Calculated properties

At the r²SCAN+rVV10 level, Y3Te2 (C2/m) shows a mean surface energy of the equilibrium shape of 0.666 J/m², a share of the equilibrium shape on its main form of face of 54 %, a flatness of the equilibrium shape of 1.01, an elongation of the equilibrium shape of 1.05 and a formation energy of a 5 nm particle of -0.959 eV per atom.

According to DFT-r2SCAN, Hf5TaC4 (C2/m) has a mean surface energy of the equilibrium shape of 1.851 J/m², a share of the equilibrium shape on its main form of face of 55 %, a flatness of the equilibrium shape of 1.08, an elongation of the equilibrium shape of 1.07, a sphericity of the equilibrium shape of 0.84 and a formation energy of a 5 nm particle of -0.577 eV per atom.

At the DFT-r2SCAN level, ZrSi2-type HfGe2 shows a mean surface energy of the equilibrium shape of 1.19 J/m², a share of the equilibrium shape on its main form of face of 29 %, a flatness of the equilibrium shape of 1.22, an elongation of the equilibrium shape of 1.07, a sphericity of the equilibrium shape of 0.94 and a formation energy of a 5 nm particle of -0.311 eV per atom.

According to r²SCAN+rVV10, MgBe2Te3 (Cmc21) has a mean surface energy of the equilibrium shape of 0.524 J/m², a share of the equilibrium shape on its main form of face of 25 %, a flatness of the equilibrium shape of 1.04 and a formation energy of a 5 nm particle of -0.506 eV per atom.

According to DFT-r2SCAN, ScMoO4 (C2/m) has a mean surface energy of the equilibrium shape of 1.03 J/m², a share of the equilibrium shape on its main form of face of 23 %, a flatness of the equilibrium shape of 1.13, an elongation of the equilibrium shape of 1.207, a sphericity of the equilibrium shape of 0.93 and a formation energy of a 5 nm particle of -2.714 eV per atom.

At the DFT-r2SCAN level, Mn5Si3-type Ti5Si3 shows a mean surface energy of the equilibrium shape of 2.27 J/m², a share of the equilibrium shape on its main form of face of 33 %, a flatness of the equilibrium shape of 1.15, an elongation of the equilibrium shape of 1, a sphericity of the equilibrium shape of 0.97 and a formation energy of a 5 nm particle of -0.533 eV per atom.

According to DFT-r2SCAN, Pr3CuSi2 (Pnma) has a mean surface energy of the equilibrium shape of 1.01 J/m², a share of the equilibrium shape on its main form of face of 33 %, a flatness of the equilibrium shape of 1.11, an elongation of the equilibrium shape of 1.18, a sphericity of the equilibrium shape of 0.94 and a formation energy of a 5 nm particle of -0.430 eV per atom.

At the r²SCAN+rVV10 level, La2Ni2Te (P63/mmc) shows a mean surface energy of the equilibrium shape of 1.00 J/m², a flatness of the equilibrium shape of 1.063, an elongation of the equilibrium shape of 1, a sphericity of the equilibrium shape of 0.96 and a formation energy of a 5 nm particle of -0.672 eV per atom.

According to DFT-r2SCAN, HfTe (P-6m2) (remark: with most of the surface rearranged) has a mean surface energy of the equilibrium shape of 0.80 J/m², a share of the equilibrium shape on its main form of face of 85 %, a flatness of the equilibrium shape of 1, an elongation of the equilibrium shape of 1.77, a sphericity of the equilibrium shape of 0.89 and a formation energy of a 5 nm particle of -0.610 eV per atom.

According to r²SCAN+rVV10, ZrNbGa (P63/mmc) has a mean surface energy of the equilibrium shape of 2.362 J/m², a share of the equilibrium shape on its main form of face of 44 %, a flatness of the equilibrium shape of 1, an elongation of the equilibrium shape of 1.01, a sphericity of the equilibrium shape of 0.97 and a formation energy of a 5 nm particle of -0.130 eV per atom.

According to DFT-r2SCAN, NdMnO4 (I41/amd) has a mean surface energy of the equilibrium shape of 0.72 J/m², a share of the equilibrium shape on its main form of face of 73 %, a flatness of the equilibrium shape of 1, an elongation of the equilibrium shape of 2.14, a sphericity of the equilibrium shape of 0.81 and a formation energy of a 5 nm particle of -2.501 eV per atom.

At the DFT-r2SCAN level, Ni2Ir (Immm) shows a mean surface energy of the equilibrium shape of 2.28 J/m², a flatness of the equilibrium shape of 1.01, an elongation of the equilibrium shape of 1.04, a sphericity of the equilibrium shape of 0.93 and a formation energy of a 5 nm particle of 0.240 eV per atom.

According to DFT-r2SCAN, tetragonal LaSeF has a mean surface energy of the equilibrium shape of 0.60 J/m², a share of the equilibrium shape on its main form of face of 52 %, a flatness of the equilibrium shape of 1.409, an elongation of the equilibrium shape of 1, a sphericity of the equilibrium shape of 0.90 and a formation energy of a 5 nm particle of -3.235 eV per atom.

At the r²SCAN+rVV10 level, Ag3TeS (P-3) (remark: with most of the surface rearranged) shows a mean surface energy of the equilibrium shape of 0.54 J/m², a flatness of the equilibrium shape of 1.069, an elongation of the equilibrium shape of 1, a sphericity of the equilibrium shape of 0.95 and a formation energy of a 5 nm particle of 0.031 eV per atom.

At the r²SCAN+rVV10 level, InMoO4 (P2/c) shows a mean surface energy of the equilibrium shape of 0.732 J/m², a share of the equilibrium shape on its main form of face of 48 %, a flatness of the equilibrium shape of 1.06, an elongation of the equilibrium shape of 1.1, a sphericity of the equilibrium shape of 0.88 and a formation energy of a 5 nm particle of -1.941 eV per atom.

At the DFT-r2SCAN level, Fe4Al3Si (I4/mmm) shows a mean surface energy of the equilibrium shape of 1.71 J/m², a share of the equilibrium shape on its main form of face of 69 %, a flatness of the equilibrium shape of 1.19, an elongation of the equilibrium shape of 1, a sphericity of the equilibrium shape of 0.92 and a formation energy of a 5 nm particle of -0.025 eV per atom.

According to DFT-r2SCAN, MnCuGa (Imma) has a mean surface energy of the equilibrium shape of 1.34 J/m², a share of the equilibrium shape on its main form of face of 35 %, a flatness of the equilibrium shape of 1.271, an elongation of the equilibrium shape of 1.01, a sphericity of the equilibrium shape of 0.95 and a formation energy of a 5 nm particle of -0.017 eV per atom.

At the r²SCAN+rVV10 level, Rb2MnH6 (Fm-3m) (face: (3 3 1)) shows a mean surface energy of the equilibrium shape of 0.19 J/m², a flatness of the equilibrium shape of 1, an elongation of the equilibrium shape of 1 and a formation energy of a 5 nm particle of -0.191 eV per atom.

According to DFT-r2SCAN, Ba2LaCu2CoO7 (Ima2) has a mean surface energy of the equilibrium shape of 0.92 J/m², a share of the equilibrium shape on its main form of face of 48 %, a flatness of the equilibrium shape of 1.057, an elongation of the equilibrium shape of 1.04, a sphericity of the equilibrium shape of 0.93 and a formation energy of a 5 nm particle of -2.038 eV per atom.

At the DFT-r2SCAN level, rock-salt GdBi shows a mean surface energy of the equilibrium shape of 0.54 J/m², a share of the equilibrium shape on its main form of face of 100 %, a flatness of the equilibrium shape of 1, an elongation of the equilibrium shape of 1 and a formation energy of a 5 nm particle of -0.927 eV per atom.

At the r²SCAN+rVV10 level, Ti5Pd (P4/mmm) shows a mean surface energy of the equilibrium shape of 2.074 J/m², a share of the equilibrium shape on its main form of face of 24 %, a flatness of the equilibrium shape of 1.02, an elongation of the equilibrium shape of 1, a sphericity of the equilibrium shape of 0.95 and a formation energy of a 5 nm particle of 0.097 eV per atom.

At the r²SCAN+rVV10 level, Ni2PtSn4 (C2/m) shows a mean surface energy of the equilibrium shape of 1.28 J/m², a share of the equilibrium shape on its main form of face of 25 %, a flatness of the equilibrium shape of 1.049, an elongation of the equilibrium shape of 1.02, a sphericity of the equilibrium shape of 0.96 and a formation energy of a 5 nm particle of -0.150 eV per atom.

At the DFT-r2SCAN level, ScRhZn (I4mm) shows a mean surface energy of the equilibrium shape of 1.46 J/m², a share of the equilibrium shape on its main form of face of 33 %, a flatness of the equilibrium shape of 1.041, an elongation of the equilibrium shape of 1, a sphericity of the equilibrium shape of 0.95 and a formation energy of a 5 nm particle of -0.513 eV per atom.

According to r²SCAN+rVV10, K6OTe2 (Fm-3m) has a mean surface energy of the equilibrium shape of 0.23 J/m², a flatness of the equilibrium shape of 1, an elongation of the equilibrium shape of 1 and a formation energy of a 5 nm particle of -1.151 eV per atom.